Calculated properties

Within r²SCAN, Sr6AlInO2 in Fm-3m is found to have a DOS within ~0.4 eV of EF of 0.648 states/eV per atom, a Voigt–Reuss–Hill shear modulus of 21.40 GPa, a modulus of elasticity (Hill average) of 55.07 GPa, a formation energy referenced to the Pm-3m phases of Sr3InO and Sr3AlO of 0.265 meV per atom, a ν (Hill average) of 0.287 and a longitudinal wave speed cL in a polycrystal of 4.151 km/s.
Hf2AlN MAX phase was studied in OFR2, where its DOS within ~0.4 eV of EF equals 0.340 states/eV per atom.